Computed values

Within LC-ωPBE-D3(BJ)/SMD//B3LYP-D4, the reaction of the HF$_2$⁻ ion with Si(GeH$_3$)$_2$F-H (a cluster model of SiGe) in water that breaks the Si-H bond (3 additional explicit H₂O, etchant at 1 mol L⁻¹, associative reaction path) (remark: this method missed its lab check; no saddle was found, so a constrained structure stands in for it) is found to have a Gibbs energy of the first transition state relative to the separated reactants (Si-F forms and H transfer, 25 °C) of 29.0 kJ/mol.

Within LC-ωPBE-D3(BJ)/SMD//B3LYP-D4, the oxidation by aqueous H$_2$O$_2$ of the Si–Si bond in silicon modeled as a Si(SiH$_3$)$_2$(OH)–SiH$_3$ cluster (stepwise oxidation mechanism, 2 additional explicit waters, etchant concentration 1 mol/L) (remark: this method missed its lab check; in ωB97M-V/SMD it lies below a neighboring minimum, so is no barrier from that side) is found to have a Gibbs energy of the first transition state relative to the separated reactants (Si-O forms and 2 H transfers, 25 °C) of 94.7 kJ/mol.

Si(SiH$_3$)$_3$-Br + HF$_2$⁻ (Si-Br cleavage in water, cluster model of halogen-etched Si) (3 additional explicit H₂O, etchant at 1 mol L⁻¹, associative reaction path) was studied in ωB97M-V/C-PCM//B3LYP-D4 (remark: this method missed its lab check; no saddle was found, so a constrained structure stands in for it), where its Gibbs energy of the first transition state relative to the separated reactants (Si-F forms, 25 °C) equals 35.3 kJ/mol and its Gibbs energy of the second transition state relative to the separated reactants (Si-Br breaks, 25 °C) equals 21.8 kJ/mol.

Within ωB97M-V/C-PCM//B3LYP-D4, the aqueous cleavage of the Si-O bond of Si(OH)2-O in the ring Si(OH)2O(Si(OH)2O) (a cluster model of strained SiO2) by H3PO4 (3 additional explicit H₂O, etchant at 1 mol L⁻¹, associative reaction path) (remark: this method missed its lab check; in ωB97M-V/SMD it lies below a neighboring minimum, so is no barrier from that side; a structure keeps a stray imaginary mode) is found to have a Gibbs energy of the first transition state relative to the separated reactants (Si-O forms, 25 °C) of 8.7 kJ/mol.

Within ωB97M-V/SMD//B3LYP-D4, the aqueous cleavage of the Si-Si bond of SiH-Si under the dimer of a nine-atom cage cut from Si(100) and capped with H (a cluster model of silicon) by HF (direct reaction in 1 M etchant without forming an adduct, 3 extra explicit solvent waters) (remark: this method missed its lab check; no saddle was found, so a constrained structure stands in for it) is found to have a Gibbs energy of the first transition state relative to the separated reactants (Si-F forms, Si-Si breaks and 2 H transfers, 25 °C) of 114.5 kJ/mol.

the aqueous cleavage of the Si-As bond of Si(OH)3-AsH2 (a cluster model of arsenic-doped silicon) by water (model with 3 extra explicit waters, reacting associatively in pure water) was studied in ωB97M-V/SMD//B3LYP-D4 (remark: this method missed its lab check; in ωB97M-V/SMD it lies below a neighboring minimum, so is no barrier from that side), where its Gibbs energy of the first transition state relative to the separated reactants (Si-O forms, 25 °C) equals 57.2 kJ/mol and its Gibbs energy of the third transition state relative to the separated reactants (2 H transfers, 25 °C) equals 63.0 kJ/mol.

Within ωB97M-V/C-PCM//B3LYP-D4, the aqueous cleavage of the B-O bond of BF2-OSi(OH)3 (a cluster model of borosilicate glass) by OH⁻ (3 further explicit waters, etchant at 1 mol/L, associative path) (remark: this method missed its lab check; no saddle was found, so a constrained structure stands in for it) is found to have a Gibbs energy of the first transition state relative to the separated reactants (B-O forms and 2 H transfers, 25 °C) of -27.7 kJ/mol and a Gibbs energy of the second transition state relative to the separated reactants (B-O breaks, 25 °C) of -20.0 kJ/mol.

the aqueous cleavage of the Si-Cl bond of Si(SiH3)3-Cl (a cluster model of silicon after a halogen's etch) by water (helped by NH3) (3 further explicit waters, etchant at 1 mol/L, associative path) was studied in ωB97M-V/C-PCM//B3LYP-D4 (remark: this method missed its lab check; no saddle was found, so a constrained structure stands in for it), where its Gibbs energy of the first transition state relative to the separated reactants (Si-O forms, 25 °C) equals 34.0 kJ/mol.

the wet-etch step in which aqueous NH$_2$O⁻ breaks the Si-O bond of the SiO$_2$ cluster model SiF$_3$-OSiH$_3$ (3 additional explicit H₂O, etchant at 1 mol L⁻¹, associative reaction path) was studied in r2SCAN-D4/SMD//B3LYP-D4 (remark: this method missed its lab check; no saddle was found, so a constrained structure stands in for it; in ωB97M-V/SMD it lies below a neighboring minimum, so is no barrier from that side), where its Gibbs energy of the first transition state relative to the separated reactants (Si-N forms and H transfer, 25 °C) equals 31.3 kJ/mol.

Within ωB97M-V/C-PCM//B3LYP-D4, Ge–Ge bond cleavage by water in the Ge cluster model GeH(GeH$_3$)$_2$-GeH$_3$ in the aqueous phase (model with 3 extra explicit waters, reacting directly in pure water without forming an adduct) (remark: this method missed its lab check; no saddle was found, so a constrained structure stands in for it) is found to have a Gibbs energy of the first transition state relative to the separated reactants (Ge-O forms, Ge-Ge breaks and H transfer, 25 °C) of 208.5 kJ/mol.

Ge–Si bond oxidation in GeF$_3$-SiH$_3$ (SiGe cluster model) by aqueous H$_2$O$_2$ (stepwise oxidation mechanism, 3 additional explicit waters, etchant concentration 1 mol/L) was studied in ωB97M-V/C-PCM//B3LYP-D4 (remark: this method missed its lab check; no saddle was found, so a constrained structure stands in for it), where its Gibbs energy of the first transition state relative to the separated reactants (Si-O forms, Ge-Si breaks and 2 H transfers, 25 °C) equals 25.1 kJ/mol.

Si–N bond scission in Si(OH)$_3$-NHSi(CH$_3$)$_3$, a molecular model of SiCN, via acidic hydrolysis with H$_3$O⁺ in water (3 additional explicit H₂O, etchant at 1 mol L⁻¹, associative reaction path) was studied in ωB97M-V/C-PCM//B3LYP-D4 (remark: this method missed its lab check; the vibrations don't confirm a saddle), where its Gibbs energy of the first transition state relative to the separated reactants (Si-O forms, 25 °C) equals 16.2 kJ/mol.

Within LC-ωPBE-D3(BJ)/SMD//B3LYP-D4, the aqueous cleavage of the Sb-O bond of Sb(OH)2-OSb(OH)2 (a cluster model of the native oxide of a III-V compound of Sb) by HF (3 additional explicit H₂O, etchant at 1 mol L⁻¹, associative reaction path) (remark: this method missed its lab check; in ωB97M-V/SMD it lies below a neighboring minimum, so is no barrier from that side) is found to have a Gibbs energy of the first transition state relative to the separated reactants (Sb-F forms and 2 H transfers, 25 °C) of 26.1 kJ/mol.

neutral aqueous hydrolysis of Si(OH)$_3$–OSi(OH)$_3$ (a cluster mimicking SiO$_2$) at the Si–O bond (model with 3 extra explicit waters, reacting associatively in pure water) was studied in ωB97M-V/SMD//B3LYP-D4 (remark: this method missed its lab check; in ωB97M-V/SMD it lies below a neighboring minimum, so is no barrier from that side), where its Gibbs energy of the first transition state relative to the separated reactants (Si-O forms and 2 H transfers, 25 °C) equals 76.8 kJ/mol and its Gibbs energy of the second transition state relative to the separated reactants (Si-O breaks and H transfer, 25 °C) equals 76.8 kJ/mol.

Within PBE0-D3(BJ)/SMD//B3LYP-D4, the aqueous cleavage of the Si-O bond of SiF3-OGe(OH)3 (a cluster model of SiGe's oxide) by F⁻ (3 further explicit waters, etchant at 1 mol/L, associative path) (remark: this method missed its lab check; no saddle was found, so a constrained structure stands in for it; in ωB97M-V/SMD it lies below a neighboring minimum, so is no barrier from that side) is found to have a Gibbs energy of the first transition state relative to the separated reactants (Si-F forms, 25 °C) of 8.9 kJ/mol.

acid hydrolysis of the Si–N bond in the silicon nitride cluster model Si(NHSiH$_3$)$_2$(NH$_2$)-NH$_2$ by H$_3$O⁺ in aqueous solution (3 additional explicit H₂O, etchant at 1 mol L⁻¹, associative reaction path) was studied in DLPNO-CCSD(T)/CBS//B3LYP-D4 plus ωB97M-V/SMD solvation (remark: this method missed its lab check; the vibrations don't confirm a saddle), where its Gibbs energy of the first transition state relative to the separated reactants (Si-O forms, 25 °C) equals 9.0 kJ/mol.

the attack of the F⁻ ion on SiH(SiH$_3$)$_2$–Br (a cluster mimicking halogen-etched silicon) with Si–Br bond cleavage under aqueous conditions (3 additional explicit H₂O, etchant at 1 mol L⁻¹, associative reaction path) was studied in r2SCAN-D4/SMD//B3LYP-D4 (remark: this method missed its lab check; no saddle was found, so a constrained structure stands in for it), where its Gibbs energy of the first transition state relative to the separated reactants (Si-F forms, 25 °C) equals 32.0 kJ/mol and its Gibbs energy of the second transition state relative to the separated reactants (Si-Br breaks, 25 °C) equals -8.6 kJ/mol.

Within ωB97M-V/SMD//B3LYP-D4, the splitting of the Si–Cl bond in SiH$_2$(SiH$_3$)–Cl (a cluster mimicking Si after halogen-based etching) by molecular water under aqueous conditions (model with 3 extra explicit waters, reacting associatively in pure water) (remark: this method missed its lab check; no saddle was found, so a constrained structure stands in for it) is found to have a Gibbs energy of the first transition state relative to the separated reactants (Si-O forms, 25 °C) of 23.6 kJ/mol.

the aqueous cleavage of the B-O bond of B(OH)2-OSi(OH)3 (a cluster model of borosilicate glass) by H2O2 (keeping its O-O bond) (3 additional explicit H₂O, etchant at 1 mol L⁻¹, associative reaction path) was studied in PBE0-D3(BJ)/SMD//B3LYP-D4 (remark: this method missed its lab check; in ωB97M-V/SMD it lies below a neighboring minimum, so is no barrier from that side), where its Gibbs energy of the first transition state relative to the separated reactants (B-O forms and H transfer, 25 °C) equals 40.6 kJ/mol.

Within ωB97M-V/C-PCM//B3LYP-D4, the breaking of the silicon-silicon bond in SiH$_2$(OH)-SiH$_2$OH (a molecular model of silicon) by liquid water (model with 3 extra explicit waters, reacting associatively in pure water) (remark: this method missed its lab check; in ωB97M-V/SMD it lies below a neighboring minimum, so is no barrier from that side) is found to have a Gibbs energy of the first transition state relative to the separated reactants (Si-O forms and 2 H transfers, 25 °C) of 90.6 kJ/mol.

Within PBE0-D3(BJ)/SMD//B3LYP-D4, the acid hydrolysis of the Ge–F bond in [GeF$_4$–F]⁻ by H$_3$O⁺ in aqueous solution (3 additional explicit H₂O, etchant at 1 mol L⁻¹, associative reaction path) (remark: this method missed its lab check; a structure keeps a stray imaginary mode) is found to have a Gibbs energy of the first transition state relative to the separated reactants (Ge-O forms, 25 °C) of 33.0 kJ/mol.

H$_3$PO$_4$-induced splitting of GeF$_3$-OGe(OH)$_3$ (GeO$_2$ model cluster) at its Ge–O bond under aqueous conditions (3 additional explicit H₂O, etchant at 1 mol L⁻¹, associative reaction path) was studied in LC-ωPBE-D3(BJ)/SMD//B3LYP-D4 (remark: this method missed its lab check; no saddle was found, so a constrained structure stands in for it; in ωB97M-V/SMD it lies below a neighboring minimum, so is no barrier from that side), where its Gibbs energy of the first transition state relative to the separated reactants (Ge-O forms and H transfer, 25 °C) equals 16.2 kJ/mol.

the aqueous cleavage of the Si-Si bond of Si(SiH3)F2-SiH3 (a cluster model of silicon) by HO2⁻ (keeping its O-O bond) (3 further explicit waters, etchant at 1 mol/L, associative path) was studied in PBE0-D3(BJ)/SMD//B3LYP-D4 (remark: this method missed its lab check; no saddle was found, so a constrained structure stands in for it), where its Gibbs energy of the first transition state relative to the separated reactants (Si-O forms, 25 °C) equals 24.8 kJ/mol.

Within r2SCAN-D4/SMD//B3LYP-D4, In–As bond oxidation in In(OH)$_2$(H$_2$O)-AsH$_2$ (InAs cluster model) by aqueous Br$_2$ (stepwise oxidation mechanism, 3 additional explicit waters, etchant concentration 1 mol/L) (remark: this method missed its lab check; no saddle was found, so a constrained structure stands in for it; in ωB97M-V/SMD it lies below a neighboring minimum, so is no barrier from that side; includes the metal's uptake of water; the metal may hold too few waters) is found to have a Gibbs energy of the first transition state relative to the separated reactants (As-Br forms and Br-Br breaks, 25 °C) of 9.7 kJ/mol and a Gibbs energy of the second transition state relative to the separated reactants (As-Br forms and In-As breaks, 25 °C) of -172.3 kJ/mol.